Computed values

Calculations on Zn2ZrO4 [Pbam] with PET-MAD-S 1.6 (machine-learned potential) yield a Voigt–Reuss–Hill shear modulus of 62.01 GPa, a Young's modulus (Voigt–Reuss–Hill average) of 165.7 GPa, a Poisson's ratio (Voigt–Reuss–Hill average) of 0.336, a polycrystalline longitudinal sound velocity of 6.600 km s⁻¹, a speed of sound (shear waves, polycrystal) of 3.283 km s⁻¹ and a Debye characteristic temperature from elastic data of 481.9 K.

With MACE-MPA-0 (machine-learned potential), we obtain for SrLuSb [I4/mmm] a Voigt–Reuss–Hill shear modulus of 21.51 GPa, a Young's modulus (Voigt–Reuss–Hill average) of 54.24 GPa, a C11 of 52.31 GPa, a C12 of 23.36 GPa, a C13 of 27.80 GPa and a C33 of 89.68 GPa.

With MACE-MPA-0 (machine-learned potential), we obtain for IrCuAl$_4$ [C2/m] a Voigt–Reuss–Hill shear modulus of 54.46 GPa, a Young's modulus (Voigt–Reuss–Hill average) of 145.8 GPa, a Poisson's ratio (Voigt–Reuss–Hill average) of 0.339, a polycrystalline longitudinal sound velocity of 5.617 km s⁻¹, a speed of sound (shear waves, polycrystal) of 2.773 km s⁻¹ and a Debye characteristic temperature from elastic data of 382.6 K.

With PET-OMat-S (machine-learned potential), we obtain for W$_2$Ru$_3$PtNi$_2$ [Fmmm] a Voigt–Reuss–Hill shear modulus of 131.9 GPa, a Young's modulus (Voigt–Reuss–Hill average) of 340.8 GPa, a highest Γ-point phonon frequency of the simulation cell of 237.0 cm^-1, a formation energy referenced to the P4/mmm phases of WRu$_2$Ni and WPt$_2$Ni of -20.91 meV per atom, a Poisson's ratio (Voigt–Reuss–Hill average) of 0.291 and a polycrystalline longitudinal sound velocity of 5.503 km s⁻¹.

With PET-MAD-S 1.6 (machine-learned potential), we obtain for NaCd$_2$InS$_4$ [I$\bar{4}$2m] a Voigt–Reuss–Hill shear modulus of 11.93 GPa, a Young's modulus (Voigt–Reuss–Hill average) of 33.07 GPa, a C11 of 61.61 GPa, a C12 of 43.76 GPa, a C13 of 44.84 GPa and a C33 of 50.58 GPa.

Calculations on Ca$_2$HfZrAs$_4$ [P2/m] with PET-OMat-S (machine-learned potential) yield a Voigt–Reuss–Hill shear modulus of 44.10 GPa, a Young's modulus (Voigt–Reuss–Hill average) of 109.8 GPa, a Poisson's ratio (Voigt–Reuss–Hill average) of 0.245, a polycrystalline longitudinal sound velocity of 4.732 km s⁻¹, a speed of sound (shear waves, polycrystal) of 2.750 km s⁻¹ and a Debye characteristic temperature from elastic data of 318.9 K.

Calculations on Li4Cu [I4/mmm] with MACE-MPA-0 (machine-learned potential) yield a Voigt–Reuss–Hill shear modulus of 7.97 GPa, a Young's modulus (Voigt–Reuss–Hill average) of 20.96 GPa, a C11 of 33.11 GPa, a C12 of 6.79 GPa, a C13 of 17.09 GPa and a C33 of 21.15 GPa.

With PET-MAD-S 1.6 (machine-learned potential), we obtain for LiThNS [R$\bar{3}$m] a Voigt–Reuss–Hill shear modulus of 50.43 GPa, a Young's modulus (Voigt–Reuss–Hill average) of 126.4 GPa, a C11 of 157.4 GPa, a C12 of 71.06 GPa, a C13 of 44.64 GPa and a C33 of 138.8 GPa.

With PET-MAD-S 1.6 (machine-learned potential), we obtain for Y$_3$Sc$_3$AuSi$_2$ [P$\bar{6}$2m] a Voigt–Reuss–Hill shear modulus of 34.93 GPa, a Young's modulus (Voigt–Reuss–Hill average) of 91.25 GPa, a C11 of 113.0 GPa, a C12 of 54.49 GPa, a C13 of 65.57 GPa and a C33 of 109.4 GPa.

Calculations on Ba$_2$HfSe$_4$ [I4/mmm] with PET-OMAD-S+D3(BJ) (machine-learned potential) yield a Voigt–Reuss–Hill shear modulus of 25.97 GPa, a Young's modulus (Voigt–Reuss–Hill average) of 67.56 GPa, a C11 of 123.4 GPa, a C12 of 20.38 GPa, a C13 of 27.75 GPa and a C33 of 110.3 GPa.

With MACE-MPA-0+D3(BJ) (machine-learned potential), we obtain for Ba$_2$GeSiN$_4$ [I$\bar{4}$] a Voigt–Reuss–Hill shear modulus of 47.92 GPa, a Young's modulus (Voigt–Reuss–Hill average) of 126.2 GPa, a C11 of 237.9 GPa, a C12 of 67.60 GPa, a C13 of 90.77 GPa and a C33 of 114.4 GPa.

Calculations on Sr2Pd3 [Immm] with MACE-MPA-0 (machine-learned potential) yield a Voigt–Reuss–Hill shear modulus of 21.78 GPa, a Young's modulus (Voigt–Reuss–Hill average) of 57.64 GPa, a Poisson's ratio (Voigt–Reuss–Hill average) of 0.323, a polycrystalline longitudinal sound velocity of 3.510 km s⁻¹, a speed of sound (shear waves, polycrystal) of 1.794 km s⁻¹ and a Debye characteristic temperature from elastic data of 206.7 K.

Calculations on Hf2AlN MAX phase [P63/mmc] with MACE-MPA-0 (machine-learned potential) yield a Voigt–Reuss–Hill shear modulus of 85.99 GPa, a Young's modulus (Voigt–Reuss–Hill average) of 216.0 GPa, a C11 of 255.0 GPa, a C12 of 78.81 GPa, a C13 of 106.2 GPa and a C33 of 237.3 GPa.

Calculations on tripotassium arsenide [P6$_3$/mmc] with PBEsol yield a Voigt–Reuss–Hill shear modulus of 6.88 GPa, a Young's modulus (Voigt–Reuss–Hill average) of 17.77 GPa, a C11 of 25.40 GPa, a C12 of 13.23 GPa, a C13 of 4.69 GPa and a C33 of 32.30 GPa.

Calculations on K₂HfNbO₆ [Fm3̄m, #225] with PET-OMAD-S (machine-learned potential) yield a Voigt–Reuss–Hill shear modulus of 88.86 GPa, a Young's modulus (Voigt–Reuss–Hill average) of 224.9 GPa, a C11 of 358.4 GPa, a C12 of 60.84 GPa, a C44 of 62.09 GPa and a Poisson's ratio (Voigt–Reuss–Hill average) of 0.266.

Calculations on Li2PdCu9 [P-3m1] with PET-OMat-S (machine-learned potential) yield a Voigt–Reuss–Hill shear modulus of 38.65 GPa, a Young's modulus (Voigt–Reuss–Hill average) of 104.2 GPa, a highest Γ-point phonon frequency of the simulation cell of 414.1 cm^-1, a formation energy referenced to the Pm$\bar{3}$m phases of PdCu$_3$ and LiCu$_3$ of -3.211 meV per atom, a Poisson's ratio (Voigt–Reuss–Hill average) of 0.348 and a polycrystalline longitudinal sound velocity of 4.599 km s⁻¹.

Calculations on K$_2$AcSbSe$_4$ [P2/m] with PET-OMat-S (machine-learned potential) yield a Voigt–Reuss–Hill shear modulus of 17.90 GPa, a Young's modulus (Voigt–Reuss–Hill average) of 44.97 GPa, a Poisson's ratio (Voigt–Reuss–Hill average) of 0.257, a polycrystalline longitudinal sound velocity of 3.407 km s⁻¹, a speed of sound (shear waves, polycrystal) of 1.950 km s⁻¹ and a Debye characteristic temperature from elastic data of 201.6 K.

With PBEsol, we obtain for MgCdSe$_2$ [I$\bar{4}$2d] a Voigt–Reuss–Hill shear modulus of 15.03 GPa, a Young's modulus (Voigt–Reuss–Hill average) of 40.95 GPa, a C11 of 60.54 GPa, a C12 of 43.74 GPa and a C13 of 43.94 GPa.

Calculations on MgZn$_4$S$_4$Te [R3m] with PBEsol yield a Voigt–Reuss–Hill shear modulus of 27.22 GPa, a Young's modulus (Voigt–Reuss–Hill average) of 71.72 GPa, a C11 of 105.3 GPa, a C12 of 49.02 GPa and a C13 of 40.47 GPa.

With PET-OMat-S (machine-learned potential), we obtain for BaBiSbO6 [P312] a Voigt–Reuss–Hill shear modulus of 35.22 GPa, a Young's modulus (Voigt–Reuss–Hill average) of 91.55 GPa, a highest Γ-point phonon frequency of the simulation cell of 600.0 cm^-1, a formation energy referenced to the P$\bar{3}$1m phases of BaSb$_2$O$_6$ and BaBi$_2$O$_6$ of 3.174 meV per atom, a Poisson's ratio (Voigt–Reuss–Hill average) of 0.300 and a polycrystalline longitudinal sound velocity of 4.533 km s⁻¹.

With PET-MAD-S 1.6 (machine-learned potential), we obtain for TaAgCu$_2$ [Fm$\bar{3}$m] a Voigt–Reuss–Hill shear modulus of 65.08 GPa, a Young's modulus (Voigt–Reuss–Hill average) of 172.1 GPa, a C11 of 276.4 GPa, a C12 of 67.53 GPa, a C13 of 140.5 GPa and a C33 of 203.9 GPa.

Calculations on Ca$_4$GaP [P4/mmm] with PET-MAD-S 1.6 (machine-learned potential) yield a Voigt–Reuss–Hill shear modulus of 17.93 GPa, a Young's modulus (Voigt–Reuss–Hill average) of 45.98 GPa, a C11 of 52.19 GPa, a C12 of 38.54 GPa, a C13 of 14.60 GPa and a C33 of 76.56 GPa.

With rigid-ion Morse (force field), we obtain for Mg$_6$ZrO$_8$ [Fm$\bar{3}$m] a Voigt–Reuss–Hill shear modulus of 72.73 GPa, a Young's modulus (Voigt–Reuss–Hill average) of 183.8 GPa, a C11 of 203.7 GPa, a C12 of 92.49 GPa, a C44 of 87.03 GPa and a Poisson's ratio (Voigt–Reuss–Hill average) of 0.264.

Calculations on CuPtF$_6$ [R$\bar{3}$] with SevenNet-0 (machine-learned potential) yield a Voigt–Reuss–Hill shear modulus of 11.23 GPa, a Young's modulus (Voigt–Reuss–Hill average) of 30.22 GPa, a C11 of 43.00 GPa, a C12 of 19.34 GPa, a C13 of 29.50 GPa and a C33 of 62.54 GPa.

With MACE-MPA-0 (machine-learned potential), we obtain for YZr$_2$Rh [P4mm] a Voigt–Reuss–Hill shear modulus of 32.03 GPa, a Young's modulus (Voigt–Reuss–Hill average) of 84.79 GPa, a C11 of 153.6 GPa, a C12 of 54.90 GPa, a C13 of 61.83 GPa and a C33 of 85.16 GPa.

Calculations on ScFClI [R3m] with r2SCAN+D3(BJ) yield a Voigt–Reuss–Hill shear modulus of 14.34 GPa, a Young's modulus (Voigt–Reuss–Hill average) of 37.73 GPa, a C11 of 101.2 GPa, a C12 of 59.77 GPa and a C13 of 8.31 GPa.

With MACE-MPA-0 (machine-learned potential), we obtain for ScZrIr$_2$ [Cmmm] (remark: doubtful: it relaxed to a cell whose proportions differ from the given one's by over 8%) a Voigt–Reuss–Hill shear modulus of 37.87 GPa, a Young's modulus (Voigt–Reuss–Hill average) of 105.8 GPa, a Poisson's ratio (Voigt–Reuss–Hill average) of 0.397, a polycrystalline longitudinal sound velocity of 4.239 km s⁻¹, a speed of sound (shear waves, polycrystal) of 1.754 km s⁻¹ and a Debye characteristic temperature from elastic data of 227.3 K.

Calculations on MgZn$_3$SeS$_2$Te [Amm2] with PBEsol yield a Voigt–Reuss–Hill shear modulus of 24.69 GPa, a Young's modulus (Voigt–Reuss–Hill average) of 65.28 GPa, a highest Γ-point phonon frequency of the simulation cell of 313.1 cm^-1, a formation energy referenced to the Amm2 phases of MgZn$_3$Se$_3$Te and MgZn$_3$S$_3$Te of 10.79 meV per atom, a Poisson's ratio (Voigt–Reuss–Hill average) of 0.322 and a polycrystalline longitudinal sound velocity of 4.600 km s⁻¹.

With MACE-MPA-0 (machine-learned potential), we obtain for Li5Cd4 [P-3m1] a Voigt–Reuss–Hill shear modulus of 16.55 GPa, a Young's modulus (Voigt–Reuss–Hill average) of 41.37 GPa, a C11 of 61.05 GPa, a C12 of 15.93 GPa, a C13 of 6.02 GPa and a C33 of 69.63 GPa.

With SevenNet-l3i5+D3(BJ) (machine-learned potential), we obtain for BaSrCa$_2$Si$_2$ [Pmn2$_1$] a Voigt–Reuss–Hill shear modulus of 17.97 GPa, a Young's modulus (Voigt–Reuss–Hill average) of 46.13 GPa, a Poisson's ratio (Voigt–Reuss–Hill average) of 0.283, a polycrystalline longitudinal sound velocity of 4.258 km s⁻¹, a speed of sound (shear waves, polycrystal) of 2.341 km s⁻¹ and a Debye characteristic temperature from elastic data of 248.7 K.

Calculations on NbCo$_4$Ga [F$\bar{4}$3m] with PET-OMat-S (machine-learned potential) yield a Voigt–Reuss–Hill shear modulus of 60.95 GPa, a Young's modulus (Voigt–Reuss–Hill average) of 165.8 GPa, a C11 of 258.4 GPa, a C12 of 167.1 GPa, a C44 of 73.93 GPa and a Poisson's ratio (Voigt–Reuss–Hill average) of 0.360.

Calculations on IrNiCuAl [F$\bar{4}$3m] with MACE-MPA-0 (machine-learned potential) yield a Voigt–Reuss–Hill shear modulus of 55.43 GPa, a Young's modulus (Voigt–Reuss–Hill average) of 152.1 GPa, a C11 of 222.1 GPa, a C12 of 185.2 GPa, a C44 of 111.0 GPa and a Poisson's ratio (Voigt–Reuss–Hill average) of 0.372.